formula, symmetry, functional, E_f [eV per atom]
scandium tantalate, "I41/a, No. 88", PBE, -3.13